DFT results

PW91 run on Ti2GeSi3 (P2/c, No. 13), +3% (001) biaxial strain finished: DOS within ~0.4 eV of E_F = 0.375 states/eV per atom